## the reaction HCOOH* → HCO* + OH* on Ru(0001) precovered with 1.9 (EtCp) per nm², 1.59 nm² cell
r2SCAN+rVV10//rev-vdW-DF2 results
remark: not checked against measurements; an adsorbed state may be short-lived
reaction energy (each species adsorbed separately): -0.49 eV

## (Mg, Zr)-codoped wurtzite AlN (25% and 25% of cation sites, respectively) with consecutive basal planes filled in turn by the dopants, relaxed lattice, Al₂₄Mg₁₂Zr₁₂N₄₈ simulation cell, single ferroelectric domain
r2SCAN+rVV10 results
remark: this method missed its lab check
piezoelectric constant d33: 11.5 pm/V
piezoelectric constant d31: -4.9 pm/V
piezoelectric constant d15: -7.6 pm/V
piezoelectric constant d33,f of a clamped film (along c): 6.57 pm/V

## MoC (space group P6̄m2), interstitial Co diffusion
HSE06 on r2SCAN geometries results
remark: a hybrid on so coarse a k-mesh is unreliable in a metal
magnetic moment of Co (at the transition state): 1.75 μB

## amorphous multicomponent oxide with In, Ga and Zn cations in a mole ratio of 1:1:2, 23 O atoms (those within 4 Å of the defect) at an O vacancy holding one H (charge -1; as H on metal; the missing O was bonded to 2 In and 2 Zn; nearest metals In at 1.7 Å, Zn at 1.9 Å, Zn at 2.0 Å, Zn at 2.6 Å and Zn at 3.3 Å)
DFT (r2SCAN) results
remark: not checked against measurements; a learned potential made the glass; it may ionize in a larger cell; metals trap two of the electrons, and in HSE06 such forms are almost never as stable as charge +1; includes a lasting rearrangement of the glass; without the cell's charged background, about 0.2 eV higher per unit of positive charge
mean initial-state O 1s binding-energy shift (relative to the same atoms without the defect): -0.02 eV

## B₄C (space group Cm), interstitial Ta atom (Taᵢ)
r2SCAN with HSE06 band edges results
remark: a lower state may be missing; spin-orbit coupling matters here, and is left out; less sure for a partly filled d or f shell; the host's gap may be too narrow
transition level above valence band (-1/-3): 3.18 eV
transition level below conduction band (-1/-3): 0.62 eV

## bare Mo(110) slab, reaction MoCp2H2 → C10H11Mo* + H* (by C-H scission; MoCp2H2 = bis(cyclopentadienyl)dihydridomolybdenum) at a full inhibitor layer of aniline (bound by aniline → C6H6N* + ½ H2; 2.6 per nm²), supercell area 1.54 nm², p_gas = 10 Pa
transition-state theory on optB88-vdW//r2SCAN+rVV10 results
remark: not checked against measurements; an upper limit; from a constrained structure, not a true saddle; the true top may be higher; with estimated vibrations
Arrhenius activation energy of the reaction from the adsorbed state (250 °C): 2.09 eV
log10 of the rate constant of the reaction from the adsorbed state in s⁻¹ (250 °C): -8.2
log10 of the reaction probability per collision (250 °C): -18.1

## free-standing (100) slab of polar orthorhombic (Pca21) Hf₀.₅Zr₀.₅O₂ with 6 cation layers, polar c axis, alternating Hf and Zr planes, relaxed in-plane lattice parameters, as-cut areas used, clean surfaces labeled by the as-cut polarization
r2SCAN+rVV10 results
remark: not checked against measurements; the film left that phase as it relaxed, and what it became depends on the search
effective coordination number in cation layer 1 (counted from the polarization's positive face): 5.2
effective coordination number in cation layer 2 (counted from the polarization's positive face): 6.3
effective coordination number in cation layer 3 (counted from the polarization's positive face): 6.6
effective coordination number in cation layer 4 (counted from the polarization's positive face): 6.6
effective coordination number in cation layer 5 (counted from the polarization's positive face): 6.3
effective coordination number in cation layer 6 (counted from the polarization's positive face): 5.2

## wz-AlN:Ga,Y with 4.17% Ga and 4.17% Y as percentages of all cation sites, cell and ions relaxed to zero stress, single Al₄₄Ga₂Y₂N₄₈ SQS cell
DFT-PBEsol results
remark: the same calculation in r2SCAN+rVV10 missed its lab check
electromechanical coupling kt²: 8.0 %